DFT results

Ti2Mo4Co7 (R3m) by r2SCAN -> calculated band gap 0.00 eV
Sr2ZrPbO6 (Fm-3m) by PBEsol (remark: without LO-TO splitting) -> highest phonon wavenumber at q = 0 (without LO–TO splitting) 797 1/cm
zirconium chloride (P2/c, no. 13) by HSE06 -> calculated minimum direct band gap 4.878 eV
KNaGeF$_{6}$ (F$\bar{4}$3m, no. 216) by PBE (remark: without LO-TO splitting) -> highest phonon wavenumber at q = 0 (without LO–TO splitting) 602 1/cm
Ag2Ga2TeSe3 (Fmm2) by MACE-MPA-0 (machine-learned potential) -> bulk modulus K 42 GPa
InAl$_{2}$Sb$_{3}$ (P3m1, no. 156), [1$\bar{1}$00] axis strained uniaxially by +1.5% by PBE -> minimum optical phonon frequency ω$_{min}$ at the Γ point (imaginary modes negative) 36.53 1/cm
Pb2HfTiO6 (P4/mmm) by PBE (remark: doubtful) -> reciprocal of the direction-averaged inverse hole effective mass 0.453 m0
TiSiC$_{2}$ (R3m, no. 160), under biaxial strain of -2% in the (0001) plane by HSEsol -> calculated minimum direct band gap 2.106 eV